HISS run on GaPt9Hf2 (P4/mmm), neutral platinum antisite on the hafnium site, 24-atom cell finished: density of states within about 0.4 eV of the Fermi level = 0.506 states/eV per atom
HSE06 hybrid DFT run on Ba2SiSSe3 (P2_1/m), neutral barium vacancy (11-fold site), 28-atom cell (remark: doubtful: the run may have ended in a false, metastable or unconverged electronic or spin state) finished: calculated widest gap near the Fermi level = 3.242 eV, calculated gap between filled and empty levels = 0.000 eV
r2SCAN-L run on PtFeO3 (Cmmm) (remark: doubtful) finished: density of states within about 0.4 eV of the Fermi level = 0.427 states/eV per atom, spin polarisation near the Fermi level = -84.48 %
DFT (PBEsol) run on ZnHg3S2Se2 (Cmm2), neutral mercury antisite on the zinc site, 32-atom cell finished: calculated gap between filled and empty levels = 0.000 eV